Simulation summary

[MACE-MPA-0 (machine-learned potential)] zinc metasilicate (space group No. 155), -3% uniaxial strain along [0001]: strain energy per atom = 9.578 meV per atom, stress along the uniaxial loading direction (positive for tension) = -11.07 GPa